Calculated properties

LAK on r2SCAN geometries predicts that an O atom (bonded to 1 In, 1 Ga and 1 Zn; 2.81 Å from the defect) at interstitial H (charge +1; as a hydroxyl; nearest metals Ga at 2.4 Å, Ga at 2.6 Å, In at 2.6 Å, Zn at 2.8 Å and In at 3.3 Å) in amorphous mixed oxide of indium, gallium and zinc in the atomic proportions 1:4:1 (remark: such values missed their lab check; a learned potential made the glass; includes a lasting rearrangement of the glass) has a quadrupole coupling C_Q of ¹⁷O of 4.21 MHz. HSE06 on r2SCAN geometries gives an O atom (neighbours Ga at 1.79 Å (which has 4 O), In at 2.06 Å (4 O), Zn at 2.08 Å (5 O); 3.28 Å from the defect) at an O vacancy holding one H (charge -1; as H on metal; the missing O was bonded to 3 In and 1 Ga; nearest metals Ga at 1.6 Å, In at 1.8 Å, In at 2.3 Å, In at 2.7 Å and In at 3.4 Å) in amorphous mixed oxide of indium, gallium and zinc in the atomic proportions 3:1:1 (remark: such values missed their lab check; a learned potential made the glass; metals trap two of the electrons, and in HSE06 such forms are almost never as stable as charge +1) a quadrupole coupling C_Q of ¹⁷O of 5.22 MHz and a field-gradient asymmetry η of 0.68. LAK on r2SCAN geometries gives an O atom (bonded to 2 In and 2 Zn; 3.27 Å from the defect) at an O vacancy (charge 0; the missing O was bonded to 2 In and 2 Zn; nearest metals In at 1.5 Å, Zn at 2.0 Å, In at 2.5 Å, Zn at 2.5 Å and Zn at 3.3 Å) in indium zinc oxide (amorphous, 1 In per 5 Zn) (remark: such values missed their lab check; a learned potential made the glass; includes a lasting rearrangement of the glass) a quadrupole coupling C_Q of ¹⁷O of 3.17 MHz. LAK on r2SCAN geometries gives an O atom (bonded to 2 Ga and 1 Zn; to 1 Ga and 2 Zn without the defect; 2.75 Å from the defect) at an O vacancy holding one H (charge +1; as H on metal; the missing O was bonded to 2 Ga and 1 Zn; nearest metals Zn at 1.9 Å, Ga at 2.0 Å, Ga at 2.4 Å, Zn at 3.2 Å and Ga at 3.3 Å) in gallium zinc oxide (amorphous, 1 Ga per 2 Zn) (remark: such values missed their lab check; a learned potential made the glass) a quadrupole coupling C_Q of ¹⁷O of -3.17 MHz. LAK on r2SCAN geometries predicts that an O atom (bonded to 1 In, 1 Ga and 2 Zn; 2.93 Å from the defect) at an O vacancy (charge 0; the missing O was bonded to 1 In, 1 Ga and 1 Zn; nearest metals Ga at 1.6 Å, Zn at 1.6 Å, In at 1.9 Å, Ga at 3.5 Å and Ga at 3.6 Å) in amorphous InGaZnO₄ quenched at 3 K/ps (remark: such values missed their lab check; a learned potential made the glass; the sign means little, as η is near 1) has a quadrupole coupling C_Q of ¹⁷O of -0.74 MHz. r2SCAN meta-GGA gives an O atom (bonded to 3 Ga; 3.76 Å from the defect) at an O vacancy (charge 0; the missing O was bonded to 4 Ga; nearest metals Ga at 1.9 Å, Ga at 1.9 Å, Ga at 2.4 Å, Ga at 2.8 Å and Ga at 3.1 Å) in indium gallium oxide (amorphous, 1 In per 5 Ga) (remark: such values missed their lab check; a learned potential made the glass; includes a lasting rearrangement of the glass) a quadrupole coupling C_Q of ¹⁷O of 4.44 MHz and a field-gradient asymmetry η of 0.58. r2SCAN meta-GGA gives an O atom (bonded to 1 In and 2 Zn at 1.84 to 2.09 Å) in indium zinc oxide (amorphous, 1 In per 1 Zn) (quenched sample no. 5, free of defects) (remark: such values missed their lab check; a learned potential made the glass) a quadrupole coupling C_Q of ¹⁷O of 5.10 MHz and a field-gradient asymmetry η of 0.59. HSE06 on r2SCAN geometries gives an O atom (bonded to 4 In and 1 Zn; to 3 In and 1 Zn without the defect; 2.88 Å from the defect) at an O vacancy (charge +2; the missing O was bonded to 2 In and 1 Zn; nearest metals Zn at 2.2 Å, In at 2.3 Å, In at 2.4 Å, Zn at 2.7 Å and In at 3.0 Å) in amorphous In-Ga-Zn oxide (In:Ga:Zn = 3:1:2) (remark: such values missed their lab check; a learned potential made the glass; includes a lasting rearrangement of the glass) a quadrupole coupling C_Q of ¹⁷O of 2.23 MHz. r2SCAN meta-GGA gives an O atom (bonded to 1 Ga and 3 Zn at 1.87 to 2.22 Å) in amorphous Ga-Zn oxide (Ga:Zn = 2:1) (defect-free, quenched sample 7) (remark: such values missed their lab check; a learned potential made the glass; the sign means little, as η is near 1) a quadrupole coupling C_Q of ¹⁷O of -2.44 MHz and a field-gradient asymmetry η of 0.93. LAK on r2SCAN geometries gives an O atom (neighbours Ga at 1.82 Å (which has 4 O), Ga at 1.85 Å (4 O), In at 2.30 Å (4 O); 3.62 Å from the defect) at an O vacancy (charge 0; the missing O was bonded to 1 In and 3 Ga; nearest metals Ga at 1.4 Å, In at 2.0 Å, Ga at 2.3 Å, Ga at 2.6 Å and Ga at 3.5 Å) in amorphous mixed oxide of indium, gallium and zinc in the atomic proportions 1:2:1 (remark: such values missed their lab check; a learned potential made the glass) a quadrupole coupling C_Q of ¹⁷O of 5.44 MHz and a field-gradient asymmetry η of 0.70. r2SCAN meta-GGA predicts that an O atom (bonded to 2 In, 1 Ga and 1 Zn; 2.91 Å from the defect) at interstitial H (charge -1; as H on metal; nearest metals Ga at 1.9 Å, In at 1.9 Å, Ga at 3.0 Å, Ga at 3.2 Å and Ga at 3.3 Å) in amorphous mixed oxide of indium, gallium and zinc in the atomic proportions 2:3:1 (remark: such values missed their lab check; a learned potential made the glass; usually not the lowest form at this charge) has a quadrupole coupling C_Q of ¹⁷O of 5.90 MHz and a field-gradient asymmetry η of 0.22. r2SCAN meta-GGA predicts that an O atom (bonded to 2 Ga and 1 Zn at 1.85 to 1.92 Å) in amorphous mixed oxide of indium, gallium and zinc in the atomic proportions 1:3:2 (quenched sample no. 8, free of defects) (remark: such values missed their lab check; a learned potential made the glass) has a quadrupole coupling C_Q of ¹⁷O of 5.76 MHz and a field-gradient asymmetry η of 0.22. r2SCAN meta-GGA gives an O atom (bonded to 2 In and 2 Zn; 2.76 Å from the defect) at interstitial H (charge -1; as a hydroxyl; nearest metals Zn at 2.2 Å, Zn at 2.4 Å, In at 2.5 Å, Zn at 2.7 Å and In at 2.7 Å) in amorphous mixed oxide of indium, gallium and zinc in the atomic proportions 5:1:6 (remark: such values missed their lab check; a learned potential made the glass; it may ionize in a larger cell; metals trap two of the electrons, and in HSE06 such forms are almost never as stable as charge +1) a quadrupole coupling C_Q of ¹⁷O of 4.36 MHz and a field-gradient asymmetry η of 0.45. HSE06 on r2SCAN geometries gives an O atom (bonded to 1 Ga and 3 Zn at 1.84 to 2.14 Å) (the higher in coupling of 2 such) in gallium zinc oxide (amorphous, 1 Ga per 5 Zn) (quenched sample no. 3, free of defects) (remark: such values missed their lab check; a learned potential made the glass) a quadrupole coupling C_Q of ¹⁷O of 3.24 MHz. r2SCAN meta-GGA predicts that an O atom (bonded to 4 In; 2.74 Å from the defect) at an O vacancy (charge +2; the missing O was bonded to 3 In; nearest metals In at 2.5 Å, In at 2.6 Å, In at 2.9 Å, Ga at 3.1 Å and In at 3.2 Å) in amorphous In-Ga oxide (In:Ga = 3:1) (remark: such values missed their lab check; a learned potential made the glass; includes a lasting rearrangement of the glass) has a quadrupole coupling C_Q of ¹⁷O of -3.17 MHz and a field-gradient asymmetry η of 0.70. r2SCAN meta-GGA gives an O atom (bonded to 3 In and 1 Ga at 1.86 to 2.44 Å) in amorphous mixed oxide of indium, gallium and zinc in the atomic proportions 4:1:1 (quenched sample no. 7, free of defects) (remark: such values missed their lab check; a learned potential made the glass) a quadrupole coupling C_Q of ¹⁷O of -2.59 MHz and a field-gradient asymmetry η of 0.87.